[r2SCAN meta-GGA] Ag2GeMnTe4 (I-4): calculated least direct gap = 0.65 eV
[HSE06 hybrid DFT] CsCuS4 (P2_12_12_1): calculated least direct gap = 2.88 eV
[HSE06 hybrid DFT] CaRh2O4 (Pnma): calculated least direct gap = 2.80 eV
[HSE06 hybrid DFT] KGe3As3 (Pnma): calculated least direct gap = 1.57 eV, calculated band gap with spin-orbit coupling = 1.51 eV